Crystal; System; Functional; Remark; Result
clean TiN(100); "C atom (in C5H5; bonded to H and 2 C, and to Ti of the surface; one of 2 alike) of reacted NiCp2 (split into C5H5Ni (on N) and C5H5 (on Ti)), coverage 0.86 per nm²"; PBEsol ΔSCF on r²SCAN+rVV10 geometries; "its lab check passed, but had no case like this; other products may be lower"; C 1s core-level binding energy (CLBE, Fermi-level reference, aligned to one measured peak) 284.09 eV
silanol-terminated SiO2 (α-cristobalite, (101) face) with 4.9 single ≡Si–OH sites per nm²; "C atom (in C7H9O3Ru; bonded to 3 H and C) of the adsorbed product of the step O-Ru(EtCp)* + O3 → O-Ru(EtCpO3)* (earlier: Ru(EtCp)(dmpd) binds at O-H and loses dmpd as Hdmpd; dmpd = 2,4-dimethylpentadienyl), coverage 0.61 per nm²"; PBEsol ΔSCF on r²SCAN+rVV10 geometries; "its lab check passed, but had no case like this; the product may have lower forms"; binding energy Eb of the carbon 1s level with respect to the vacuum level of the surface without adsorbates (calibrated to one measured line) 289.87 eV
clean Mo(110); C atom (bonded to 3 C, and to Mo of the surface) of intact adsorbed (2,4-dimethylpentadienyl)(ethylcyclopentadienyl)ruthenium, coverage 0.89 per nm²; PBEsol ΔSCF on r²SCAN+rVV10 geometries; "its lab check passed, but had no case like this; partly dissociated, with a bond stretched by over 18%"; C 1s core-level binding energy (CLBE, Fermi-level reference, aligned to one measured peak) 284.27 eV
Si(111), with one H on each top Si atom; "C atom (in C3H7O; bonded to 3 H and C; one of 2 alike) of reacted acetone (turned into C3H7O (with H from the slab, on Si)), coverage 0.87 per nm²"; HSE06 ΔSCF on r²SCAN+rVV10 geometries; other products may be lower; binding energy Eb of the carbon 1s level with respect to the vacuum level of the surface without adsorbates (calibrated to one measured line) 289.46 eV
bare hexagonal La2O3(0001); "C atom (bonded to 3 H and N; one of 4 alike) of intact adsorbed SiMe2(NMe2)2, coverage 0.83 per nm²"; PBEsol ΔSCF on r²SCAN+rVV10 geometries; "its lab check passed, but had no case like this; a little less sure, as it converged slowly"; binding energy Eb of the carbon 1s level with respect to the vacuum level of the surface without adsorbates (calibrated to one measured line) 289.72 eV
clean p(2×2)-reconstructed Si0.5Ge0.5(100) surface with asymmetric dimers; "C atom (in CH3; bonded to 3 H, and to Si of the surface) of reacted InMe3 (split into CH3In (on Ge and Si), CH3 (on Ge) and CH3 (on Si)), coverage 0.82 per nm²"; HSE06 ΔSCF on r²SCAN+rVV10 geometries; "its lab check passed, but had no case like this; one random arrangement of the alloy; other products may be lower"; binding energy Eb of the carbon 1s level with respect to the vacuum level of the surface without adsorbates (calibrated to one measured line) 288.87 eV
clean Ir(111); "C atom (bonded to H and 2 C, and to Ir of the surface; C-C 1.48 to 1.51 Å, C-surface Ir 2.10 Å; one of 3 alike) of intact adsorbed RuCp2, coverage 0.98 per nm²"; PBEsol ΔSCF on r²SCAN+rVV10 geometries; "its lab check passed, but had no case like this; partly dissociated, with a bond stretched by over 18%; at best metastable, as a reacted form is lower"; C 1s core-level binding energy (CLBE, Fermi-level reference, aligned to one measured peak) 283.82 eV
H-terminated Ge(100)-(2×1) (one H per dimer atom); "C atom (in C4H10AlO; bonded to 3 H and C; one of 2 alike) of the adsorbed product of the step Ge-H* + AlMe2(OiPr) → Ge-AlMe(OiPr)* + CH4, coverage 0.78 per nm²"; r²SCAN ΔSCF on r²SCAN+rVV10 geometries; "its lab check passed, but had no case like this; the product may have lower forms"; binding energy Eb of the carbon 1s level with respect to the vacuum level of the surface without adsorbates (calibrated to one measured line) 289.32 eV
β-Si3N4(0001) surface with 6.0 NH2 and 6.0 NH groups per nm²; "C atom (in C12H29N3Ta; bonded to N and 3 C) of the adsorbed product of the step N-H* + Ta(NtBu)(NEt2)3 → N-Ta(NtBu)(NEt2)2* + HNEt2, coverage 0.67 per nm²"; r²SCAN ΔSCF on r²SCAN+rVV10 geometries; "its lab check passed, but had no case like this; the product may have lower forms"; binding energy Eb of the carbon 1s level with respect to the vacuum level of the surface without adsorbates (calibrated to one measured line) 290.12 eV
H/Ru(0001) (1 ML, fcc hollow); C atom (bonded to 3 F, and to Ru of the surface) of intact adsorbed CF3, coverage 0.99 per nm²; r²SCAN ΔSCF on r²SCAN+rVV10 geometries; "its lab check passed, but had no case like this; at best metastable, as a reacted form is lower"; C 1s core-level binding energy (CLBE, Fermi-level reference, aligned to one measured peak) 289.31 eV
bare monoclinic HfO2(001); "C atom (in C3H7O; bonded to 3 H and C; one of 2 alike) of reacted iPrOH (split into C3H7O (on Hf) and H (on O)), coverage 0.95 per nm²"; r²SCAN ΔSCF on r²SCAN+rVV10 geometries; "its lab check passed, but had no case like this; the surface is metastable, as it has a lower form; other products may be lower"; binding energy Eb of the carbon 1s level with respect to the vacuum level of the surface without adsorbates (calibrated to one measured line) 290.03 eV
clean Co(0001); "C atom (bonded to H, 2 C and Mo; C-C 1.45 to 1.46 Å, C-Mo 2.23 Å) of intact adsorbed Mo(C6H6)2, coverage 1.19 per nm²"; r²SCAN ΔSCF on r²SCAN+rVV10 geometries; "its lab check passed, but had no case like this; partly dissociated, with a bond stretched by over 18%"; C 1s core-level binding energy (CLBE, Fermi-level reference, aligned to one measured peak) 283.75 eV